DFT results

MgAg₂In in Fm3̄m, cubic / HSE06 hybrid DFT / electronic density of states near the Fermi level (within about 0.2 eV): 0.180 states/eV per atom / Fermi velocity averaged over the Fermi surface: 16.22 10⁵ m/s
Y₂InN in R3̄m, rhombohedral / DFT (PBEsol) / elastic stiffness coefficient c13: 50.29 GPa / elastic stiffness coefficient c33: 166.4 GPa / elastic stiffness coefficient c44: 49.22 GPa / Drude plasma energy ħω_p averaged over directions: 3.975 eV / in-plane Drude plasma frequency: 4.512 eV / unscreened plasma frequency along c: 2.582 eV
Sc₃CoIn₂ in P4/mmm, tetragonal, ε_biax = -1.2% in the (110) plane / DFT-LDA / largest on-site spin moment: 0.002 Bohr magnetons
TaRuCu₂ in I4/mmm, tetragonal / PBEsol+SOC / electronic density of states near the Fermi level (within about 0.2 eV): 0.407 states/eV per atom / Fermi velocity averaged over the Fermi surface: 4.265 10⁵ m/s
MgLaCu₂ in Fm3̄m, cubic / HSE06 hybrid DFT / formation enthalpy: -0.2 eV per atom
TiWZn₄ in F4̄3m, cubic / DFT (PBEsol) (remark: without LO-TO splitting) / highest-frequency Γ mode without LO–TO splitting: 365 cm^-1
VGa in Cmcm / DFT (PBEsol) / electronic density of states near the Fermi level (within about 0.2 eV): 0.588 states/eV per atom / Fermi velocity averaged over the Fermi surface: 2.895 10⁵ m/s
InGaSe3 in P21/m / rVV10 / lowest zone-center optical phonon frequency (negative if imaginary): 24.68 cm^-1
CdInGaSnAs₄ in I4̄, tetragonal / rev-vdW-DF2 / formation enthalpy: -0.2 eV per atom
YHf₂N₃ in P3̄m1, trigonal, ε_[0001] = -1%, uniaxial / r2SCAN+D3(BJ)-ATM / electronic density of states near the Fermi level (within about 0.2 eV): 0.237 states/eV per atom / total energy per atom referenced to zero strain: 1.478 meV/atom / uniaxial stress (tension positive): -3.869 GPa
B₇NP₆ in I4̄m2, tetragonal / PET-MAD-S 1.6 (machine-learned potential) / formation enthalpy: -0.4 eV per atom
SrAl₂PtPb in Fmm2, orthorhombic / DFT-LDA / V/N: 22 Å³/atom
HfPt2Zn in P4/mmm / DFT (PBEsol) / compression modulus: 200 GPa
Li₂ZnSiSe₄ in I4̄, tetragonal, cell parameters taken from Li₂CdSiSe₄ / HSE06 hybrid DFT / average distance from each atom to its closest neighbor: 2.409 Å / ⟨d⟩ from the Zn site to its 4 NNs: 2.510 Å
Cu₄Ni in C2/m, monoclinic / r2SCAN meta-GGA / mass per unit volume: 9.290 g/cm^3 / average distance from each atom to its closest neighbor: 2.500 Å / unit cell dimension a: 7.923 Å / b-axis length: 3.560 Å / lattice parameter c: 5.600 Å / angle β between the conventional lattice vectors a and c: 134.9 °
SrMgPtGe₂ in I4̄m2, tetragonal, ε_biax = +2.25% in the (001) plane / HSE06 hybrid DFT / V/N: 21 Å³/atom
Mo₃Cu in Immm, orthorhombic / DFT-LDA / formation enthalpy: 0.3 eV per atom
Al₄Sb₃Se in Pmm2, orthorhombic / DFT (PBEsol) / formation enthalpy: -0.1 eV per atom
BaMgCu₂P₂ in P3̄m1, trigonal, ε_biax = -1% in the (112̄0) plane / BEEF-vdW / electronic density of states near the Fermi level (within about 0.2 eV): 0.072 states/eV per atom / total energy per atom referenced to zero strain: 1.762 meV/atom / average in-plane stress (σxx + σyy)/2 (tensile > 0): -1.456 GPa
SrAgSi₃ in I4mm, tetragonal, ε_biax = +1.2% in the (110) plane / HSE06 hybrid DFT / lowest zone-center optical phonon frequency (negative if imaginary): 95.13 cm^-1
FeSi in Pm-3m / PBEsol+DMFT / maximum long-time d-shell magnetic moment in the paramagnetic phase: 0.099 Bohr magnetons / largest instantaneous d-shell magnetic moment: 1.554 Bohr magnetons / quasiparticle mass enhancement factor m*/mb: 1.310
In5Zn in Cmmm / BEEF-vdW / V/N: 27 Å³/atom
1T-VTe2 in P-3m1, +2.25% shear strain between [1-100] and [11-20] / HSE06+D3(BJ) (remark: without LO-TO splitting) / highest-frequency Γ mode without LO–TO splitting: 287 cm^-1
hcp Al, ε_[0001] = +0.8%, uniaxial / MS2 / electronic density of states near the Fermi level (within about 0.2 eV): 0.407 states/eV per atom / Fermi velocity averaged over the Fermi surface: 15.37 10⁵ m/s / total energy per atom referenced to zero strain: 0.623 meV/atom / uniaxial stress (tension positive): 0.927 GPa